Computed values

trigonal CuCoRhF6 (space group P312), parallel spin configuration
functional: DFT-PBEsol
a-axis length: 5.215 angstrom
lattice parameter c: 4.501 angstrom
ρ_calc: 5.316 g cm⁻³
mean NN distance: 2.034 angstrom

rhombohedral Mg2AlBiO6 (space group R3)
functional: hybrid DFT (HSE06)
calculated Eg (direct): 3.014 eV
median of the optical transition energies: 8.877 eV